Formula; Space group; Theory; Remark; Near-Fermi-level density of states (DOS, window half-width ≈ 0.2 eV) [states/eV per atom]; Highest spin magnetic moment among all atomic sites [Bohr magnetons]; Maximum absolute local orbital moment [Bohr magnetons]
cubic Ba₂FeInO₆; Fm3̄m, No. 225; PBEsol+SOC; not the ground state; 0.157; 2.330; 0.003